amorphous In-Zn oxide (In:Zn = 1:2), Zn atom (bonded to 5 O; to 4 O without the defect; 2.54 Å from the defect) at interstitial H (charge -1; as a hydroxyl; nearest metals Zn at 2.2 Å, In at 2.5 Å, Zn at 2.5 Å, Zn at 2.6 Å and Zn at 2.7 Å) by r²SCAN (remark: not checked against measurements; a learned potential made the glass; it may ionize in a larger cell; metals trap two of the electrons, and in HSE06 such forms are almost never as stable as charge +1; includes a lasting rearrangement of the glass; without the cell's charged background, about 0.2 eV higher per unit of positive charge; with the core hole its sign may differ) => ΔEB(Zn 1s, initial state) with respect to the pristine-film Zn average -0.50 eV, change in the atom's initial-state Zn 1s binding energy on introducing the defect -0.48 eV
a-Ga-Zn-O (cation ratio Ga:Zn = 1:1), Zn atom (bonded to 4 O; 3.59 Å from the defect) at an O vacancy holding one H (charge -1; as H on metal; the missing O was bonded to 2 Ga and 1 Zn; nearest metals Zn at 1.7 Å, Ga at 1.7 Å, Ga at 2.1 Å, Zn at 3.4 Å and Ga at 3.5 Å) by r²SCAN (remark: not checked against measurements; a learned potential made the glass; metals trap two of the electrons; without the cell's charged background, about 0.2 eV higher per unit of positive charge; with the core hole its sign may differ) => ΔEB(Zn 1s, initial state) with respect to the pristine-film Zn average 0.11 eV, change in the atom's initial-state Zn 1s binding energy on introducing the defect -0.07 eV
amorphous In-Ga-Zn-O (In:Ga:Zn = 2:1:2), Zn atom (neighbours O at 1.94, 1.97, 1.98 and 2.00 Å; nearest metal Ga at 3.00 Å; 2.6 Å from the defect) at interstitial H (charge +1; as a hydroxyl; nearest metals Ga at 2.5 Å, Ga at 2.5 Å, Zn at 2.6 Å, In at 2.7 Å and In at 2.7 Å) by r²SCAN (remark: not checked against measurements; a learned potential made the glass; includes a lasting rearrangement of the glass; without the cell's charged background, about 0.2 eV higher per unit of positive charge; with the core hole its sign may differ) => ΔEB(Zn 1s, initial state) with respect to the pristine-film Zn average -0.12 eV, change in the atom's initial-state Zn 1s binding energy on introducing the defect -0.39 eV
a-Ga-Zn-O (cation ratio Ga:Zn = 1:2), Zn atom (bonded to 5 O; 3.58 Å from the defect) at an O vacancy (charge +2; the missing O was bonded to 1 Ga and 2 Zn; nearest metals Zn at 1.8 Å, Ga at 1.9 Å, Zn at 2.2 Å, Ga at 3.1 Å and Zn at 3.4 Å) by r²SCAN (remark: not checked against measurements; a learned potential made the glass; includes a lasting rearrangement of the glass; without the cell's charged background, about 0.2 eV higher per unit of positive charge; with the core hole its sign may differ) => ΔEB(Zn 1s, initial state) with respect to the pristine-film Zn average -0.22 eV, change in the atom's initial-state Zn 1s binding energy on introducing the defect -0.10 eV
amorphous In-Ga-Zn-O (In:Ga:Zn = 2:3:1), Zn atom (neighbours O at 1.91, 1.97, 2.01 and 2.05 Å; nearest metal Ga at 2.85 Å; 1.71 Å from the defect) at an O vacancy (charge +2; the missing O was bonded to 1 In, 1 Ga and 1 Zn; nearest metals Zn at 1.7 Å, Ga at 1.9 Å, In at 2.3 Å, Ga at 3.5 Å and Ga at 3.8 Å) by r²SCAN (remark: not checked against measurements; a learned potential made the glass; without the cell's charged background, about 0.2 eV higher per unit of positive charge; with the core hole its sign may differ) => ΔEB(Zn 1s, initial state) with respect to the pristine-film Zn average 0.65 eV, change in the atom's initial-state Zn 1s binding energy on introducing the defect 0.92 eV
amorphous In-Zn oxide (In:Zn = 2:1), Zn atom (bonded to 3 O; to 4 O without the defect; 2.14 Å from the defect) at an O vacancy (charge +2; the missing O was bonded to 3 In and 1 Zn; nearest metals Zn at 2.1 Å, In at 2.4 Å, In at 2.5 Å, In at 3.0 Å and Zn at 3.7 Å) by r²SCAN (remark: not checked against measurements; a learned potential made the glass; includes a lasting rearrangement of the glass; without the cell's charged background, about 0.2 eV higher per unit of positive charge; with the core hole its sign may differ) => ΔEB(Zn 1s, initial state) with respect to the pristine-film Zn average 0.96 eV, change in the atom's initial-state Zn 1s binding energy on introducing the defect 0.43 eV
amorphous InGaZnO4 of low density (5.53 g/cm³), Zn atom (neighbours O at 1.91, 1.96, 1.98 and 2.18 Å; nearest metal Ga at 2.78 Å; 3.26 Å from the defect) at an O vacancy (charge +2; the missing O was bonded to 1 In, 1 Ga and 2 Zn; nearest metals Zn at 1.5 Å, Ga at 2.3 Å, In at 2.4 Å, Ga at 3.2 Å and Zn at 3.3 Å) by r²SCAN (remark: not checked against measurements; a learned potential made the glass; without the cell's charged background, about 0.2 eV higher per unit of positive charge; with the core hole its sign may differ) => ΔEB(Zn 1s, initial state) with respect to the pristine-film Zn average -0.27 eV, change in the atom's initial-state Zn 1s binding energy on introducing the defect 0.43 eV
a-In-Zn-O (cation ratio In:Zn = 1:5), Zn atom (bonded to 4 O; 2.35 Å from the defect) at interstitial H (charge +1; as a hydroxyl; nearest metals Zn at 2.3 Å, Zn at 2.4 Å, Zn at 2.5 Å, Zn at 2.6 Å and Zn at 3.1 Å) by r²SCAN (remark: not checked against measurements; a learned potential made the glass; without the cell's charged background, about 0.2 eV higher per unit of positive charge; with the core hole its sign may differ) => ΔEB(Zn 1s, initial state) with respect to the pristine-film Zn average 0.16 eV, change in the atom's initial-state Zn 1s binding energy on introducing the defect 0.06 eV
amorphous In-Ga-Zn-O (In:Ga:Zn = 1:1:4), Zn atom (bonded to 4 O; 2.45 Å from the defect) at an O vacancy with one H 2.1 Å away (charge -1; as H on metal; the missing O was bonded to 1 Ga and 2 Zn; the metals nearest to the vacant site are Ga at 1.5 Å, Zn at 1.6 Å, Zn at 1.9 Å, Ga at 3.3 Å and Zn at 3.4 Å) by r²SCAN (remark: not checked against measurements; a learned potential made the glass; it may ionize in a larger cell; metals trap two of the electrons, and in HSE06 such forms are almost never as stable as charge +1; without the cell's charged background, about 0.2 eV higher per unit of positive charge; with the core hole its sign may differ) => ΔEB(Zn 1s, initial state) with respect to the pristine-film Zn average -0.36 eV, change in the atom's initial-state Zn 1s binding energy on introducing the defect 0.05 eV
amorphous In-Ga-Zn-O (In:Ga:Zn = 1:4:1), Zn atom (bonded to 4 O; to 5 O without the defect; 2.21 Å from the defect) at an O vacancy holding one H (charge +1; as H on metal; the missing O was bonded to 1 In, 1 Ga and 1 Zn; nearest metals Ga at 1.9 Å, In at 2.2 Å, Zn at 2.2 Å, Ga at 3.4 Å and Ga at 3.6 Å) by r²SCAN (remark: not checked against measurements; a learned potential made the glass; without the cell's charged background, about 0.2 eV higher per unit of positive charge; with the core hole its sign may differ) => ΔEB(Zn 1s, initial state) with respect to the pristine-film Zn average 0.29 eV, change in the atom's initial-state Zn 1s binding energy on introducing the defect 0.39 eV
a-Ga-Zn-O (cation ratio Ga:Zn = 1:5), Zn atom (bonded to 4 O; 3.92 Å from the defect) at an O vacancy (charge +2; the missing O was bonded to 4 Zn; nearest metals Zn at 1.9 Å, Zn at 2.0 Å, Zn at 2.3 Å, Zn at 2.4 Å and Ga at 2.9 Å) by r²SCAN (remark: not checked against measurements; a learned potential made the glass; without the cell's charged background, about 0.2 eV higher per unit of positive charge; with the core hole its sign may differ) => ΔEB(Zn 1s, initial state) with respect to the pristine-film Zn average -0.05 eV, change in the atom's initial-state Zn 1s binding energy on introducing the defect 0.03 eV
amorphous In-Ga-Zn-O (In:Ga:Zn = 2:1:3), Zn atom (neighbours O at 1.98, 2.04, 2.05 and 2.07 Å; nearest metal Ga at 2.86 Å; 2.27 Å from the defect) at an O vacancy (charge +2; the missing O was bonded to 1 In, 1 Ga and 2 Zn; nearest metals Zn at 2.1 Å, Zn at 2.3 Å, In at 2.4 Å, Ga at 2.4 Å and Zn at 3.3 Å) by r²SCAN (remark: not checked against measurements; a learned potential made the glass; without the cell's charged background, about 0.2 eV higher per unit of positive charge; with the core hole its sign may differ) => ΔEB(Zn 1s, initial state) with respect to the pristine-film Zn average 0.71 eV, change in the atom's initial-state Zn 1s binding energy on introducing the defect 0.99 eV